First-principles data

Task: estimate the rev-vdW-DF2 result for PbZnSe2 [#8].
Answer: harmonic mean of the directional hole effective masses 0.294 m₀

Task: estimate the GFN1-xTB (tight binding) result for SnSi5C6 [#156] (biaxial ε∥ = -4.5%, (0001) plane).
Answer: harmonic mean of the directional hole effective masses 1.267 m₀

Task: estimate the r2SCAN result for ordered Hf0.25Zr0.5Ti0.25O2 [#121] (uniaxial strain ∥ [100]: -3%).
Answer: harmonic mean of the directional hole effective masses 1.668 m₀, ΔE vs. the undeformed cell 11.27 meV/atom and stress along the uniaxial loading direction (positive for tension) -10.64 GPa

Task: estimate the PBEsol result for ordered PbZr0.5Ti0.5O3 [#160] (biaxial ε∥ = +0.8%, (0001) plane).
Answer: harmonic mean of the directional hole effective masses 0.621 m₀, ΔE vs. the undeformed cell 1.311 meV/atom and average in-plane stress (tensile positive) 2.253 GPa

Q: What does r2SCAN give for BaSr2Ti3O9 [#164] (remark: doubtful)?
A: The harmonic mean of the directional hole effective masses is 1.167 m₀.

Q: What does AM05 give for ordered Ge0.25Si0.75O2 [#71] (sheared by +1.5% between the [010] and [001] axes)?
A: The harmonic mean of the directional hole effective masses is 1.299 m₀.

Task: estimate the r2SCAN result for AlBN2 [#187] (under 2 GPa) (remark: doubtful).
Answer: harmonic mean of the directional hole effective masses 1.882 m₀

Q: What does PBEsol give for YTaO4 [P21] (+2.4% biaxial strain in the (001) plane, other dimensions held)?
A: The harmonic mean of the directional hole effective masses is 1.918 m₀, the ΔE vs. the undeformed cell is 18.16 meV/atom and the average in-plane stress (tensile positive) is 10.13 GPa.

Task: estimate the r2SCAN result for Zn2SeTe [P3m1].
Answer: harmonic mean of the directional hole effective masses 0.279 m₀ and structural energy difference relative to the P-4m2 form 10.41 meV/atom

Task: estimate the PBE result for SrSc2TiO6 [#155] (remark: doubtful).
Answer: harmonic mean of the directional hole effective masses 1.667 m₀

Q: What does PBE+D3 give for ordered Mg0.5Zn0.5Cl2 [#65]?
A: The harmonic mean of the directional hole effective masses is 1.470 m₀.

Task: estimate the PBE result for ordered Hf0.25Ti0.75O2 [#65] (uniaxial strain ∥ [100]: +1%).
Answer: harmonic mean of the directional hole effective masses 3.111 m₀, ΔE vs. the undeformed cell 1.132 meV/atom and stress along the uniaxial loading direction (positive for tension) 3.529 GPa

Q: What does PBE give for laurite (RuS2) (uniaxial strain ∥ [111]: -4.5%)?
A: The harmonic mean of the directional hole effective masses is 1.014 m₀, the ΔE vs. the undeformed cell is 24.03 meV/atom and the stress along the uniaxial loading direction (positive for tension) is -11.09 GPa.

Q: What does AM05+U give for ordered Cd0.5Zn0.5S0.75Se0.25 [#156]?
A: The harmonic mean of the directional hole effective masses is 0.397 m₀.

Q: What does r2SCAN give for Al2BN3 [P63mc] (at 8 GPa)?
A: The harmonic mean of the directional hole effective masses is 0.864 m₀.

Q: What does PBE give for rock-salt NaI?
A: The harmonic mean of the directional hole effective masses is 0.840 m₀.